According to rev-vdW-DF2, the band of the antisymmetric Si-O stretch of O bonded to two Si (one mode per cell) at the reacting site after the step Si-O-H* + HfCl4 → Si-O-HfCl3* + HCl (earlier: SiCl4 binds at O-H and loses Cl as HCl, then H2O replaces the grafted group's Cl with OH, releasing HCl (three times)) on α-cristobalite SiO2(101) with 4.9 single silanols per nm² (1.6 nm² cell) (remark: such values missed their lab check in r2SCAN+rVV10; the product may have lower forms) has a harmonic wavenumber of 1150 cm-1.